Calculated properties

- zircon-type HfSiO4, La_{Hf}–Si_{Hf} center, charge -1, atom: Si with 5 O at 1.72 to 1.84 Å, part of the defect: r2SCAN ΔSCF (remark: such values missed their lab check; the frozen core may make Si's shifts 10 to 20% too large) Si 2p XPS chemical shift relative to the defect-free host 2.10 eV, Si 2p BE shift due to initial-state effects, relative to the perfect lattice 2.35 eV, screening contribution to the Si 2p binding-energy shift with respect to the pristine crystal -0.25 eV
- SiHF adsorbed on Co/Si-terminated CoSi2(110): rev-vdW-DF2 (remark: this method missed its lab check) formation energy referenced to gas-phase HF, SiH4 and H2 -1.80 eV
- interstitial C near the interface between nitrided SiO2 and the polar faces of 4H-SiC, 0.6 Å into the amorphous SiO2 from interface 2, the C face, (000-1), of 4H-SiC against nitrided SiO2, bonded to 1 C + 1 O at charge +2, bonded to 1 C + 1 O + 1 Si at charge -2, Fermi level at the VBM of 4H-SiC, against graphite: HISS (remark: one site in one model; not checked against measurements) defect formation energy in charge state +2 1.27 eV
- monoclinic ZrO2 [P21/c], Y on Zr's site next to a vacancy of O, charge 0, spin 1/2, on the O site with 3 Zr at a mean 2.09 Å, about C1 symmetry, nucleus: Y with 6 O at 2.16 to 2.29 Å, part of the defect, 4.08 Å from the atom with the most spin: HSE06 (remark: hardly checked against measurements for such a metal; the isotropic part lacks core polarization) ⁸⁹Y Fermi contact coupling a_iso -37.6 MHz, Y-89 axial HFCC b (A∥ = a_iso + 2b) -3.94 MHz
- O interstitial near the amorphous Al2O3/amorphous SiO2 interface, in a-SiO2, 0.7 Å from interface 2, bonded to 1 Al + 1 Si for q = +1 and 1 Al + 1 Si for q = -2: TASK (remark: one site in one model; shallow levels aren't counted; the defect moves or rebonds away from this site; its depth differs with its charge) stable charge state at the VBM of amorphous Al2O3 0.00 e, equilibrium defect charge in the n-type limit, E_F = E_C of amorphous Al2O3 -2 e
- amorphous InGaZnO_x (In/Ga/Zn molar ratio 10/1/1), O atom (bonded to 2 In and 1 Zn; 3.05 Å from the defect) at an O vacancy holding two H (charge +2; as one H on metal and a hydroxyl; the missing O was bonded to 3 In and 1 Ga; nearest metals Ga at 1.8 Å, In at 2.2 Å, In at 2.5 Å, In at 2.8 Å and In at 3.6 Å): LAK on r2SCAN geometries (remark: such values missed their lab check; a learned potential made the glass; includes a lasting rearrangement of the glass) ¹⁷O quadrupolar coupling constant C_Q 3.22 MHz
- O-site vacancy at the (010)-plane 180° domain wall in Pca2₁ orthorhombic HfO2, with the tetragonal pattern reversed and the polar layers in register, which is locally Pbca, at -2% biaxial strain across the polar axis, charge 0, defect at (0.25, 0.75, 0.25) of the non-polar parent's cell, 3-fold O site, one defect per 52 Å² of wall, wall moving with oxygen crossing the cation plane: PBEsol on r2SCAN+rVV10 geometries (remark: not checked against measurements) barrier to the wall stepping through the defect in the more favourable direction 0.606 eV, energy barrier for the DW to step through the point defect, hard direction of motion 0.684 eV, overall migration barrier of the domain wall past the defect in the easier direction 0.789 eV, ΔE_barrier for the DW to pass the defect, overall, harder direction 0.807 eV, E_b of the pristine domain wall (same wall area) 0.724 eV
- β-Ga2O3, H_{i}–O_{i} center, spin magnetic moments of 0 and 1 μB in charge states +1 and 0, respectively: HISS (remark: a lower electronic state was found; one charge is never the lowest (negative U); one vibration describes it poorly; from an extrapolated curve; such barriers missed their lab check, and real ones can be far lower) classical electron capture barrier at charge +1 from the configuration coordinate diagram 0.90 eV, Marcus electron-capture barrier, q = +1 0.57 eV